Calculated properties

formula	space group	case	method	remark	quadrupole coupling eQVzz/h of ²⁵Mg [MHz]	net spin on the atom (in its Voronoi cell) [electrons]
MgO	Fm-3m	F on O's site next to Sc on Mg's site, charge 0, spin 1, about Cs symmetry, nucleus: Mg with 5 O at 2.03 to 2.14 Å, 2.93 Å from the atom with the most spin, mean of 2 alike	r²SCAN on HSE06 geometries	the ground state is unsure	-3.35	0.177